DFT-r2SCAN gives the (100) surface of MgCrCo2P2 [P21/m] a work function Φ of 4.0 eV. DFT-r2SCAN gives the (100) CoNi₃Si₈ surface [Pm-3m] (no spin) a work function Φ of 4.6 eV. DFT-r2SCAN predicts that the (001) PrCr₂Si₂C surface [P4/mmm] has a work function Φ of 2.4 eV. DFT-r2SCAN predicts that the (102) surface of Fe5RuBe4Si6 [I4/mmm] (no spin) has a work function Φ of 4.7 eV. r2SCAN+rVV10 predicts that the (10-10) Au₃Sn₂Sb surface [P6₃/mmc] has a work function Φ of 4.5 eV. DFT-r2SCAN predicts that the (0001) HoV₆Sn₆ surface [P6/mmm] has a work function Φ of 5.0 eV. DFT-r2SCAN predicts that the (013) WNiB₂ surface [Pmma] (no spin) has a work function Φ of 4.8 eV. DFT-r2SCAN gives the (114) surface of Na4ScAs [I4/mmm] a work function Φ of 2.9 eV. DFT-r2SCAN predicts that the (102) Mg₆GeSb surface [P4/nmm] has a work function Φ of 3.0 eV. DFT-r2SCAN gives the (10-11) Zr₃Nb₂Ge₃ surface [P6₃/mcm] a work function Φ of 3.5 eV. DFT-r2SCAN gives the (001) surface of MgTi2N3 [Immm] a work function Φ of 2.8 eV. DFT-r2SCAN gives the (13-2) MnFe₆Co₂ surface [C2/m] a work function Φ of 4.1 eV. DFT-r2SCAN predicts that the (110) LuPtSn surface [F-43m] has a work function Φ of 3.9 eV. r2SCAN+rVV10 predicts that the (20-1) 1T'-tantalum ditelluride surface [C2/m] has a work function Φ of 4.9 eV. DFT-r2SCAN gives the (10-11) CoNi₂Si₆ surface [P-3m1] (no spin) a work function Φ of 5.0 eV. DFT-r2SCAN gives the (11-24) HfZrB₄ surface [P6/mmm] a work function Φ of 3.9 eV. r2SCAN+rVV10 predicts that the (210) surface plane of BiTe (bismuth monotelluride) [Fm-3m] has a work function Φ of 4.0 eV. DFT-r2SCAN predicts that the (40-1) surface of NbAs2 [C2/m] has a work function Φ of 5.0 eV. DFT-PBEsol predicts that the (112) Pd₂AgHg surface [I4/mmm] has a work function Φ of 4.9 eV. DFT-r2SCAN predicts that the (104) Fe₃Cu₃Zn₂ surface [P4/mmm] has a work function Φ of 4.7 eV. DFT-r2SCAN gives the (10-12) Sc₅Ge₃ surface [P6₃/mcm] a work function Φ of 3.7 eV. r2SCAN+rVV10 predicts that the (210) BiCoSe surface [P2₁3] (no spin) has a work function Φ of 4.6 eV. DFT-r2SCAN predicts that the (210) MgZrSb surface [Pnma] has a work function Φ of 3.9 eV. DFT-r2SCAN gives the (231) NdZrCrB₆ surface [Pbam] a work function Φ of 3.7 eV.